Crystal & System & Functional & Remark & Optical (vertical) defect level for charge 0 → -1, referenced to the valence band edge of Si$_{0.5}$Ge$_{0.5}$ [eV] & E$_{relax}$ after vertical transition (0 → -1) [eV] & Optical (vertical) defect level for charge -1 → 0, referenced to the valence band edge of Si$_{0.5}$Ge$_{0.5}$ [eV] & E$_{relax}$ after vertical transition (-1 → 0) [eV] & ΔQ between the relaxed geometries of charge states 0 and -1 [amu^½ Å] \\
\hline
a Ge vacancy near the interface of pseudomorphic Si0.5Ge0.5 on Si(001) & 4.9 Å into the Si0.5Ge0.5 from interface 1, at a site bonded to 2 Ge + 2 Si & HSE06 hybrid DFT & one site in one model; this method missed its lab check & 0.53 & 0.15 & 0.24 & 0.14 & 2.8 \\